r2SCAN+D3(BJ) run on In2GaSeS3 (space group P3m1), sheet, 1 layer (remark: doubtful) finished: work function Φ = 3.8 eV
DFT-PBEsol run on Pt2GeSi (space group Pmn21), (100) slab, d_slab = 7.3 Å finished: work function Φ = 4.8 eV
DFT-r2SCAN run on CsSeO4 (space group I41/amd), (001) slab, d_slab = 14.6 Å finished: work function Φ = 7.7 eV
DFT-PBE run on SnSSe, S-site F in a sheet, x_F = 14.3% (remark: doubtful) finished: work function Φ = 5.2 eV
r2SCAN+rVV10 run on MnPtSb (space group F-43m), (110) surface, 4.4 Å film finished: work function Φ = 4.5 eV
HSE03 run on TaAsP, (100) film, thickness ≈ 12 Å, indices referred to the ordered cell finished: work function Φ = 4.7 eV
DFT-PBE run on HfZrSe2Te2, sheet finished: work function Φ = 4.9 eV
DFT-PBEsol run on HfNiSi2 (space group Pmn21), (100) slab, d_slab = 5.7 Å finished: work function Φ = 4.3 eV